When Sn2GeSiO8 (#5) is calculated with PBE, the average distance d_avg from Ge to the 4 nearest atoms is 1.771 Å and the average distance d_avg from Sn to the 4 nearest atoms is 1.965 Å.